Simulation summary

| compound | symmetry | system | method | remark | E_form [eV] |
|---|---|---|---|---|---|
| cadmium(II) oxide | #186 | neutral H interstitial, 32-atom cell, O-rich | r²SCAN+D3(BJ) | - | -0.18 |
| TlYGeBr6 | #149 | neutral interstitial Br, 27-atom cell, from the pure elements | HSE | - | 0.61 |
| Ag5Pt3 | #123 | neutral Pt monovacancy (next to 4 Ag and 8 Pt), 32-atom cell, Pt-rich | r²SCAN | doubtful | 0.82 |
| TaHfSe | #129 | neutral interstitial Se, 24-atom cell, from the pure elements | SevenNet-0 (machine-learned potential) | doubtful: it includes the strain energy of another functional's geometry | 1.39 |